## tetragonal Nb2Ti2CN3 (#99), (110) surface plane, thickness t = 4.3 Å
r²SCAN results
mean distance to the closest neighbouring atom: 2.078 Å
slab thickness between the outermost nuclei: 2.579 Å
smallest interatomic separation: 2.004 Å